DFT results

Within PBE0-D3(BJ)//ωB97X-D3(BJ), the gas-phase dissociative ionization e⁻ + GaMe(vinyl) → Ga(vinyl) + CH3⁺ + 2 e⁻ (remark: not checked against measurements) is found to have a thermochemical threshold energy at 0 K of 11.42 eV.